Sr$_{2}$ThMn$_{2}$As$_{4}$ (No. 166)
functional: r²SCAN
mass density: 5.77 g/cm³
E$_{hull}$ (compound itself excluded from the hull): 2 meV/atom
cohesive energy per atom: 4.29 eV/atom

Al$_{2}$O$_{3}$ (alumina) (No. 60)
functional: r²SCAN
ε$_{∞}$: 3.18
lowest zone-centre optical mode frequency: 214 cm-1
highest Γ-point phonon frequency including LO–TO splitting: 901 cm-1
mean infrared-active phonon frequency: 413 cm-1
experimental value: Al2O3 (amorphous): electronic permittivity 3.2

SrMg$_{2}$Pt (No. 63)
functional: r²SCAN
width of the spectral range with hyperbolic behavior: 0.00 eV
C*: 6
CIE L*: 81
a*: 2
colour coordinate b*: 6
lowest principal plasma energy: 3.48 eV

wurtzite gallium arsenide (No. 186)
functional: a fit to the RPA's screening (on r2SCAN's bands)
screening wavenumber: 1.21 Å⁻¹

CoPtO2 (R-3m)
functional: r²SCAN
plasma energy ħω_p (r2SCAN): 4.81 eV
r2SCAN square-wire resistivity ρ (w = 8 nm, T = 300 K): 8.1 μΩ·cm
r2SCAN electron-phonon resistivity at 77 K in the Ziman approximation: 0.65 μΩ·cm
temperature coefficient of the phonon-limited resistivity at 300 K: 0.36 % per K
Drude mean free time of electrons at 300 K from the r2SCAN functional: 55.8 fs
ratio of the largest to the smallest principal resistivity calculated with r2SCAN: 1427.48

YBiV$_{2}$O$_{8}$ (No. 82)
functional: r2SCAN, for one domain at 0 K
magnitude of d$_{33}$ along [001]: 0.0 pC/N

Ga$_{2}$GeS$_{4}$ (No. 164)
functional: HSE06
computed E$_{g}$^dir: 1.88 eV

CsSn$_{2}$Cl$_{5}$ (No. 46)
functional: r2SCAN+rVV10
mass density: 3.77 g/cm³
E$_{hull}$ (compound itself excluded from the hull): -13 meV/atom
cohesive energy per atom: 3.33 eV/atom

3R-boron nitride
functional: r²SCAN
ΔH$_{f}$: -1.38 eV/atom
experimental value: formation enthalpy -247.6 kJ/mol, or -1.283 eV/atom (r-BN (rhombohedral), 298 K, derived from measured w-BN to r-BN transformation enthalpy, transformation enthalpy calorimetry)

Cs$_{2}$RbAlF$_{6}$ (No. 225)
functional: a learned potential, at 300 K with vibrations, on a structure that the potential relaxed and DFT didn't
volume at 300 K from a machine-learned potential including vibrational effects: 18.46 Å3/atom

K2HgO2 (I4/mmm)
functional: r²SCAN
ε$_{∞}$: 2.98
lowest zone-centre optical mode frequency: 81 cm-1
highest Γ-point phonon frequency including LO–TO splitting: 696 cm-1

LuPd$_{2}$Au (No. 119)
functional: r²SCAN
r2SCAN square-wire resistivity ρ (w = 8 nm, T = 300 K): 18.5 μΩ·cm

fluorite thorium dioxide
functional: r²SCAN
mass density: 9.98 g/cm³
E$_{hull}$ (compound itself excluded from the hull): -367 meV/atom
cohesive energy per atom: 8.07 eV/atom
experimental value: density 10 g/cm³ (fluorite, theoretical density), cohesive energy 8.022 eV per atom (heats of formation)

CuInTe$_{2}$ (copper indium telluride) (No. 122)
functional: r²SCAN
ΔH$_{f}$: -0.37 eV/atom
experimental value: formation enthalpy -107.1 kJ/mol

MgFe$_{3}$CoP$_{12}$ (No. 148)
functional: a learned potential, which relaxed it where DFT didn't
volume after relaxation with a machine-learning potential only: 13.62 Å3/atom
formation energy of the structure optimised solely with a machine-learnt potential: -0.428 eV/atom
energy relative to competing phases after MLIP-only relaxation: 84 meV/atom

RbGaSe$_{2}$ (No. 12)
functional: r²SCAN
magnetic moment per atom: 0.00 Bohr magnetons per atom

TlNb3Te3 (P63/m)
functional: r2SCAN+rVV10
ΔH$_{f}$: -0.37 eV/atom

Tl$_{5}$BiGe$_{2}$I$_{12}$ (No. 146)
functional: HSE06 with spin-orbit coupling
HSE06 conduction-band-edge Rashba constant: 0.60 eV Å
fraction of the CBM spin texture along a single axis (HSE06): 41 %
overall proportion of CBM spin polarization along one axis from HSE06: 39 %
HSE06 VBM valley splitting: 0.000 meV
E$_{g}$^dir − E$_{g}$ (HSE06+SOC): 0.01 eV

Cs$_{3}$CdCl$_{5}$ (No. 140)
functional: G0W0 with spin-orbit coupling
computed band-gap energy: 6.67 eV

LaI$_{2}$Br (No. 63)
functional: DD-r2SCANH with spin-orbit coupling
computed band-gap energy: 3.74 eV

CaMg$_{2}$Sb$_{2}$ (No. 164)
functional: r2SCAN, of the electrons alone, at long wavelengths
index of refraction (n): 2.982
birefringence Δn: 0.059

Li$_{2}$Cd$_{2}$AlP$_{3}$ (No. 44)
functional: r²SCAN
ΔH$_{f}$: -0.59 eV/atom

CsTaF6 (R-3)
functional: r2SCAN+rVV10
static dielectric constant κ: 5.4

Li$_{2}$V$_{3}$Os$_{3}$ (No. 155)
functional: r²SCAN
magnetic moment per atom: 0.00 Bohr magnetons per atom